Calculated properties

At the DFT-r2SCAN level, Sn impurity in trinickel silicide (Pm-3m) (rich limits from the elemental reference phases or the onset of spontaneous vacancy formation, neglecting secondary compound phases) (remark: this method missed its lab check; this route is in doubt) shows a Ni-rich equilibrium activation enthalpy of diffusion via V_Ni, with its most stable site as the zero of energy of 4.40 eV and an activation energy for Ni-vacancy-mediated diffusion at equilibrium under Si-rich conditions, referenced to the most stable site of 1.71 eV.
At the G0W0@ωB97X-D3(BJ)//ωB97X-D3(BJ) level, gaseous ZnHF (name: fluorohydridozinc) shows a binding energy of occupied level 1 counted down from the HOMO, degenerate levels counted once of 12.6 eV.